Simulation summary

[GGA-PBEsol] intermetallic NbCo₄Pt in F4̄3m, +1.5% biaxial strain parallel to (001): strain energy E_s = 5.860 meV/atom, mean in-plane stress σ_∥ (positive = tensile) = 5.210 GPa
[HSE] CsInBiH (cesium indium bismuth hydride) in P3m1, +2% biaxial strain parallel to (0001): volume = 34.6 Å³/atom